Crystal, Symmetry, Method, Result
Pb3Se2Br2, R-3m, "a calculation of effective masses (r²SCAN on HSE06+D3's structure, without spin-orbit coupling)", mean hole mass 0.42 mₑ; density-of-states mass of the electrons 0.33 mₑ; electron mass in the lightest direction 0.20 mₑ; electron mass in the heaviest direction 1.17 mₑ; electrons' distance to the next band at their edge 1.36 eV; density-of-states mass of the holes 0.43 mₑ
CuGaO2, "Pna2_1, orthorhombic", r²SCAN, formation energy -1.34 eV/atom
TiBCl, "P-3m1, trigonal", PBEsol, volume 14.0 Å³/atom
KGe3NbO9, "P-6c2, hexagonal", r²SCAN, density 3.79 g/cm³; energy above competing phases 16 meV/atom; cohesive energy 5.32 eV/atom
HgTi2Si2N5, "P-6m2, hexagonal", r²SCAN+rVV10, volume 11.7 Å³/atom
CsSb3Te2, "Cm, monoclinic", HSE06, calculated least direct gap 1.02 eV
NaPd3Te2, P6/mmm, r²SCAN+rVV10, density 7.51 g/cm³; energy above competing phases 236 meV/atom; cohesive energy 3.55 eV/atom; states at Fermi level 0.51 per eV per atom
Mg2IrH3, "Cmmm, orthorhombic", r²SCAN, formation energy -0.39 eV/atom